Computed values

We ran DFT-LDA on S substituting for As (site 2 of 3) in In6As5Sb [P-1] (1 in 10) and found that its electronic density of states near the Fermi level (within about 0.4 eV) is 0.452 states/eV per atom.
We ran r2SCAN+rVV10 on scandium at the magnesium position in MgVI4 [R-3m] (1 of 4 replaced) and found that its substitution energy is 0.06 eV.
When a neutral tin self-interstitial in SnGe4Si7 [P3m1] (36-atom supercell, elemental reference states) is calculated with TPSS (remark: doubtful: it includes the strain energy of another functional's geometry), the E_f is 2.70 eV.
We ran r2SCAN meta-GGA on LaIrGe [P63/mmc] and found that its lattice constant a is 4.256 angstrom and its length of lattice vector c is 8.613 angstrom.
We ran DFT (PBEsol) on PtPdNi2Si4 [Pm] and found that its electronic density of states near the Fermi level (within about 0.4 eV) is 0.306 states/eV per atom.
We ran r2SCAN meta-GGA on a (11-20)-oriented surface of LaYBi2 [R-3m] (6.8 Å thick film) and found that its electronic density of states near the Fermi level (within about 0.2 eV) is 0.397 states/eV per atom.
When Sc5Fe2Cu [Fmmm] is calculated with r2SCAN meta-GGA, the electronic density of states near the Fermi level (within about 0.4 eV) is 1.070 states/eV per atom.
When lutetium at the scandium position in BaSc2O4 [I41/amd] (1 of 8 replaced) is calculated with r2SCAN meta-GGA, the substitution energy is -0.10 eV.
When a neutral vacant scandium site in ordered Sc0.5In0.5N [P-4m2] (calculated in a cell of 32 atoms) is calculated with DFT (PBEsol), the calculated E_gap (HOMO-LUMO) is 0.345 eV.
We ran DFT (PBEsol) on platinum at the nickel position in NiIn2Te4 [I-4] (1 of 5 replaced) (remark: doubtful: the cells may be in different spin or electronic states, so their differences needn't come from the stated change) and found that its substitution energy is 0.06 eV.
We ran mBEEF on a (11-20)-oriented surface of LiCaSn [P-6m2] (9.7 Å thick film) (remark: doubtful: the gap is so narrow that the bands may be crossed or inverted) and found that its calculated energy gap is 0.07 eV.
We ran r2SCAN meta-GGA on the (100) surface of Ag2GeS2Se [Cmc21] (11.8 Å film) and found that its electron affinity is 4.28 eV.